compound  symmetry  method  remark  energy of mixing from GaN and GaAs in the P63mc structure [meV/atom]
Ga8AsN7  P3m1  LDA  doubtful: it includes the strain energy of another functional's geometry  150.3
Ga2AsN  Pmc2_1  HSE  doubtful: it includes the strain energy of another functional's geometry  246.5
Ga3AsN2  Cmc2_1  HSE  -  183.7